* BiCu2LaO2Te2 in Cmm2, #35, Cmm2 atomic arrangement: SOGGA (remark: doubtful: it includes the strain energy of another functional's geometry) formation energy -1.23 eV per atom
* Co6Mn5Ge in Immm, #71: r²SCAN bulk modulus 207 GPa